Calculations on cubic cesium hexafluorocobaltate(IV) (space group Fm3̄m) with r2SCAN+U (remark: without LO-TO splitting) yield a highest zone-center phonon frequency of 626 cm⁻¹.

Calculations on tetragonal Ga₅CoYb (space group P4/mmm) with r²SCAN (remark: without LO-TO splitting) yield a highest zone-center phonon frequency of 254 cm⁻¹.

Calculations on cubic GaCo₅S₈ (space group F4̄3m) with r2SCAN+U (remark: without LO-TO splitting) yield a highest zone-center phonon frequency of 409 cm⁻¹.

Calculations on monoclinic HfTeS₄ (space group C2/m) with r2SCAN+rVV10 (remark: has imaginary modes; without LO-TO splitting) yield a highest zone-center phonon frequency of 325 cm⁻¹.